transition-state theory on optB88-vdW//r2SCAN+rVV10 run on non-crystalline Al₂O₃ with 7.2 surface OH groups per square nanometer, GaCl3 adsorbed, 1.11 nm² supercell, gas pressure 10 Pa (remark: not checked against measurements; includes a surface proton's move; one patch of a glass that a learned potential made; the slab has a lower form) finished: log10 of the equilibrium fractional coverage by the intact molecule, ignoring reactions (250 °C) = 0.0
r2SCAN+rVV10 run on (0001) surface of β-Si₃N₄ covered by 6.0 NH₂ and 6.0 NH per nm², reaction N-H* + AlCl3 → N-AlCl2* + HCl (first ligand exchange), 1.50 nm² slab cell (remark: this method missed its lab check on barriers; the saddle may be that of another motion) finished: activation barrier (from the adsorbed state) = 1.41 eV, transition-state energy (relative to the separated reactants) = -0.98 eV, reverse barrier (from an intermediate) = 0.26 eV, overall barrier (largest rise from any state to a later one, desorption included) = 1.78 eV
LAK on r2SCAN geometries run on amorphous In-Zn mixed oxide with a molar In-to-Zn ratio of 2:1, O atom (bonded to 3 In and 1 Zn; 2.89 Å from the defect) at an O vacancy holding one H (charge -1; as H on metal; the missing O was bonded to 3 In; nearest metals In at 1.5 Å, In at 2.1 Å, In at 2.4 Å, Zn at 2.4 Å and In at 3.6 Å) (remark: such values missed their lab check; a learned potential made the glass; it may ionize in a larger cell; metals trap two of the electrons, and in HSE06 such forms are almost never as stable as charge +1; includes a lasting rearrangement of the glass) finished: quadrupole coupling C_Q of ¹⁷O = 2.69 MHz
RPBE-D3//r2SCAN+rVV10 run on MoO₂Cl₂ adsorption on Ge(100)-2×1 with a single Cl on each atom of every dimer, not dissociated, surface concentration 0.78E14 cm-2 (remark: not checked against measurements) finished: adsorption energy (negative if bound) = -0.36 eV
rev-vdW-DF2//r2SCAN+rVV10 run on clean W(110), reaction Hf(OiPr)4 → Hf(OiPr)3* + OiPr* (Hf(OiPr)4 = tetraisopropoxohafnium) at a full inhibitor layer of butanethiol (bound by BuSH → C4H9* + S* + ½ H2; 2.7 per nm²), less one molecule per cell,, lateral cell area: 1.48 nm² (remark: not checked against measurements; a higher saddle may lie on the way; an unconfirmed saddle; the inhibitors move aside, over an unknown barrier) finished: transition-state energy (relative to the separated reactants) = -0.89 eV, activation barrier (from the adsorbed state) = 0.83 eV, shift of the transition-state energy by the inhibitor (inhibited less uninhibited surface, each at its best site) = 2.01 eV
r2SCAN+rVV10 run on SiCl4 adsorbed on bare α-MoO3(010), coverage 0.77 per nm², intact finished: shortest nonbonded distance from adsorbate Cl to surface O = 3.25 Å, largest change in Si-Cl bond length on adsorption = 0.005 Å
PBEsol ΔSCF on r2SCAN+rVV10 geometries run on clean monoclinic HfO₂(1̄11) surface, Hf atom (in C9H17HfN2; bonded to 2 N and 5 C, and to 3 O of the surface) of the adsorbed product of the step HfCp(NMe2)3 → Hf(C5H5)(NMe2)2* + NMe2*, at a coverage of 0.76/nm² (remark: its lab check passed, but had no case like this; its calibration, in a metal, may not carry over; the product may have lower forms; less sure for a transition metal in a compound) finished: core-level Hf 4f7/2 binding energy (from the vacuum level of the adsorbate-free surface, calibrated to one measured line) = 21.36 eV
harmonic transition-state theory on rev-vdW-DF2 run on cyclo[C(CH₂CH₃)(SiH)CHCHCHCH]* → EtCp* + SiH* on Ni/Si-terminated NiSi(111) (remark: this method missed its lab check on barriers; the surface itself rearranges) finished: log10 of the forward rate constant in s⁻¹ (200 °C) = 7.6, log10 of the forward rate constant in s⁻¹ (300 °C) = 8.6, log10 of the forward rate constant in s⁻¹ (400 °C) = 9.3
r2SCAN+rVV10 run on HCl adsorption on Si(100)-2×1 with a single Br on each atom of every dimer, not dissociated, surface concentration 0.85E14 cm-2 finished: deformation energy of the surface = 0.00 eV, deformation energy of the adsorbate = 0.00 eV, interaction energy of the deformed adsorbate and surface = -0.20 eV, nonlocal dispersion term of the adsorption energy = -0.09 eV, zero-point energy change on adsorption = 0.02 eV, highest harmonic wavenumber of the adsorbate = 2902 cm-1
HSE06 ΔSCF on r2SCAN+rVV10 geometries run on OH-terminated 4H-SiC(0001) (one OH per surface Si atom), surface O atom (bonded to H and Si, and to Al of the adsorbate; donating an H bond to O; 0.1 Å above the adsorbate-free surface's top heavy atom) beside intact adsorbed AlEt3, at a coverage of 1.02/nm² (remark: its lab check passed, but had no case like this; an idealized termination) finished: core-level O 1s binding energy (from the vacuum level of the adsorbate-free surface, calibrated to one measured line) = 537.24 eV
HSE06 on r2SCAN geometries run on a-InGaZnO₄ (cooling rate 270 K/ps), In atom (bonded to 6 O at 2.06 to 2.49 Å), defect-free, melt-quenched sample 5 (remark: such values missed their lab check, which had only other elements; a learned potential made the glass) finished: quadrupole coupling C_Q of ¹¹⁵In = -237 MHz
r2SCAN + harmonic transition-state theory run on Ru (P6₃/mmc), migration of the N interstitial, ∥ [001] (fastest axis), P_N₂ = 1 bar, hypothetical dilute solid solution with no compound formed (remark: this method missed its lab check on diffusivities) finished: log10 of the permeability in atoms/(m s) (100 °C) = -20.6, log10 of the permeability in atoms/(m s) (400 °C) = -3.4, log10 of the permeability in atoms/(m s) (800 °C) = 4.6